CuAu-type NbIr by HISS → density of states within about 0.4 eV of the Fermi level 0.676 states/eV per atom
intermetallic Mg₃Pd₂Ag₃ (P-62m) by PET-OMat-S (machine-learned potential) → bulk modulus 76 GPa
BaMgCu2 (P63/mmc) by r2SCAN+rVV10+SOC (remark: doubtful: it includes the strain energy of another functional's geometry) → formation energy -0.01 eV/atom
indium iron cobalt nitride InFe₂Co₉N₃ (P-3m1) by N12 → computed band gap 0.00 eV
La2YSb2 (P4/mbm) by PET-OMAD-S (machine-learned potential) → bulk modulus 56 GPa
barium antimonide Ba₅Sb₄ (Cmce), (0 0 1) face, 9.0 Å thin film by r2SCAN → surface energy 0.42 J/m2
Mn3ZnC (Pm-3m) by r2SCAN → lattice constant a 3.970 Å [expt.: a = 3.925 Å (cubic antiperovskite)]
TiZnGa (P-6m2), (11-20) surface, 12.5 Å film by r2SCAN+SOC → density of states within about 0.2 eV of the Fermi level 0.515 states/eV per atom
La₂NTe (Cccm) by r2SCAN → lattice constant a 5.887 Å, lattice constant b 13.37 Å, lattice constant c 5.950 Å
strontium calcium palladium phosphide Sr₃CaPd₄P₄ (Pmm2) by LDA (remark: doubtful: it includes the strain energy of another functional's geometry) → energy of mixing from CaPdP and SrPdP in the Pmc21 structure 8.313 meV/atom
powellite (calcium molybdate), W_Mo, 1-in-8 replacement by HSE06 (remark: doubtful: it includes the strain energy of another functional's geometry) → substitution energy -0.72 eV
iron aluminum silicide FeAl₃Si₂ (I4cm), Co_Fe, 1-in-4 replacement by PBEsol (remark: doubtful) → substitution energy 0.07 eV
(11-20) intermetallic Ni₃AuSn₆ surface (R-3m), 8.5 Å thin film by HSE06 (remark: doubtful: it includes the strain energy of another functional's geometry) → surface energy 0.82 J/m2
scandium platinum telluride Sc₆PtTe₂ (P-62m) by PBEsol → bulk modulus 83 GPa
orthorhombic strontium stannate (Pnma), Mg_Sr, 1-in-8 replacement by r2SCANh → computed widest gap near the Fermi level 3.459 eV, computed gap between filled and empty levels 3.459 eV [expt.: undoped SrSnO3 (orthorhombic perovskite, Pnma): band gap 4.27 eV (indirect)]
intermetallic TiFe₄In (F-43m), Ta_Ti, 1-in-4 replacement by PBEsol+DMFT → largest lasting moment of a d shell in the paramagnet 1.322 μB, largest instantaneous moment of a d shell 2.155 μB